When Rh7Sc4Ge6 (Im-3m) (r2SCAN structure) is calculated with LAK, the product ρλ of resistivity and mean free path (constant mean free path) is 20.9 ×10⁻¹⁶ Ω m².
When D022 HfAl3 (r2SCAN structure) is calculated with r2SCAN + SOC, the product ρλ of resistivity and mean free path (constant mean free path, along a) is 15.1 ×10⁻¹⁶ Ω m², the product ρλ of resistivity and mean free path (constant mean free path, along c) is 16.1 ×10⁻¹⁶ Ω m² and the product ρλ of resistivity and mean free path (constant mean free path, from the conductivity's mean over directions) is 15.4 ×10⁻¹⁶ Ω m².
We ran r2SCAN + SOC on MgBaGe (P4/nmm) (r2SCAN structure) (remark: its Fermi surface is small, so slight doping could change this greatly) and found that its product ρλ of resistivity and mean free path (constant mean free path, along a) is 145 ×10⁻¹⁶ Ω m², its product ρλ of resistivity and mean free path (constant mean free path, along c) is 300 ×10⁻¹⁶ Ω m² and its product ρλ of resistivity and mean free path (constant mean free path, from the conductivity's mean over directions) is 175 ×10⁻¹⁶ Ω m².
We ran RPBE on L12 scandium trialuminide (Pm-3m) (remark: not checked against measurements) and found that its product ρλ of resistivity and mean free path (constant mean free path) is 13.4 ×10⁻¹⁶ Ω m².
We ran r2SCAN meta-GGA on In2Ca2SrGe (Cmcm) (r2SCAN structure, axes a < b < c) and found that its product ρλ of resistivity and mean free path (constant mean free path, along a) is 14.5 ×10⁻¹⁶ Ω m², its product ρλ of resistivity and mean free path (constant mean free path, along b) is 97.3 ×10⁻¹⁶ Ω m², its product ρλ of resistivity and mean free path (constant mean free path, along c) is 110 ×10⁻¹⁶ Ω m² and its product ρλ of resistivity and mean free path (constant mean free path, from the conductivity's mean over directions) is 34.0 ×10⁻¹⁶ Ω m².
We ran r2SCAN meta-GGA on SrAs3 (strontium triarsenide) (C2/m) (r2SCAN structure, axes c < b < a) (remark: without dispersion, so weakly bound layers or chains may lie too far apart; its Fermi surface is small, so slight doping could change this greatly) and found that its product ρλ of resistivity and mean free path (constant mean free path, from the conductivity's mean over directions) is 346 ×10⁻¹⁶ Ω m².
When AuScGe (P63mc) (r2SCAN structure) is calculated with HSE06 hybrid DFT (remark: its Fermi surface is small, so slight doping could change this greatly), the product ρλ of resistivity and mean free path (constant mean free path, along a) is 148 ×10⁻¹⁶ Ω m², the product ρλ of resistivity and mean free path (constant mean free path, along c) is 244 ×10⁻¹⁶ Ω m² and the product ρλ of resistivity and mean free path (constant mean free path, from the conductivity's mean over directions) is 170 ×10⁻¹⁶ Ω m².
When CsCl-type AgLi (r2SCAN structure) is calculated with r2SCAN meta-GGA, the product ρλ of resistivity and mean free path (constant mean free path) is 9.73 ×10⁻¹⁶ Ω m².